Computed values

Calculations on Sn₄Cd₈Ge₄AsP₁₅ in #1 with r2SCANh yield a bandgap calculated with spin–orbit coupling (SOC) of 1.46 eV, a D_calc of 4.77 g/cm^3 and an energy above the lowest-energy combination of other phases of 6 meV per atom.

Calculations on scheelite-type MoBaO₄ in #88 with r2SCAN+U yield a magnetization M of 0.00 Bohr magnetons per atom.

With r2SCAN+rVV10, we obtain for MnCd₃Hg₈Te₁₂ in #1 a formation energy of -0.28 eV per atom.

Calculations on an IrMoTi₂(111) slab in #225 with r2SCAN+rVV10 yield a workfunction of 3.74 eV.